Computed values

SiC [P6₃mc], Al_Si at an a-type edge threading dislocation, 4H stacking, [0001] line with b = 1/3⟨11-20⟩, glide on (1-100), lowest-energy reconstruction found for the core, single defect per 10.1 Å length of dislocation by r²SCAN -> distance between aluminum and its closest atom in the bulk, charge -1 1.98 Å, Löwdin atomic charge on Al in the bulk (q = -1) 0.83 e
Rh [Fm-3m], Al_Rh at the 60° 1/2⟨110⟩ dislocation, b = 1/2⟨110⟩, ξ ∥ ⟨110⟩, (111) glide plane, defect repeated periodically every 8.0 Å along the line by PBEsol -> shortest interatomic distance to Al at the core 2.56 Å, net charge of Al at the dislocation core from Löwdin population analysis -0.44 e, distance of the lowest-energy site from the dislocation core centre 3.0 Å, ΔV/V (Voronoi) of its most favorable site in the clean core 7.3 %
an extra Al atom in phosphosilicate glass with one P to eight Si, charge +1, mean over cells' lowest sites by r²SCAN (remark: this method missed its lab check; the glass is a bond-switching model) -> first-neighbour distance of the Al atom 1.71 Å
Mo [Im-3m], aluminum on the molybdenum site at a pure edge dislocation with Burgers vector along ⟨100⟩, b = ⟨100⟩, line direction ⟨011⟩, slip plane (011), defect spacing of 8.9 Å along the line by PBEsol -> shortest interatomic distance to Al at the core 2.54 Å, net charge of Al at the dislocation core from Löwdin population analysis -0.63 e, distance of the lowest-energy site from the dislocation core centre 1.6 Å, ΔV/V (Voronoi) of its most favorable site in the clean core -6.2 %
Ir [Fm-3m], Al on Ir's site at the 1/2⟨110⟩ edge dislocation, Burgers vector 1/2⟨110⟩, line along ⟨112⟩, glide plane (111), one defect per 9.4 Å of line by PBEsol -> shortest interatomic distance to Al in the bulk crystal 2.7 Å, Löwdin charge of Al in the bulk -0.54 e
Al interstitial in amorphous SiOCN with an H content of 11%, charge +1 e, most stable site in each amorphous cell, cell-averaged by r²SCAN (remark: this method missed its lab check; the glass is a bond-switching model) -> first-neighbour distance of the Al atom 1.66 Å
interstitial aluminum impurity in amorphous hydrogenated carbon (a-C:H, 36% H), charge 0 e, most stable site in each amorphous cell, cell-averaged by r²SCAN (remark: this method missed its lab check; the glass is a bond-switching model; an electronic state is unsure) -> first-neighbour distance of the Al atom 2.04 Å
Al interstitial in amorphous SiBCN with an H content of 8%, charge +1 e, most stable site in each amorphous cell, cell-averaged by r²SCAN (remark: this method missed its lab check; the glass is a bond-switching model; the guest binds to a flaw of the glass in some cells) -> first-neighbour distance of the Al atom 1.82 Å